First-principles data

HoCuSi (P63/mmc), (10-10) surface, ending in 2 Ho over CuSi and, on the other side, ending in CuSi over CuSi by r2SCAN → mean specific surface energy 2.01 J m-2, tensile surface stress averaged over both faces and all in-plane directions 1.1 N/m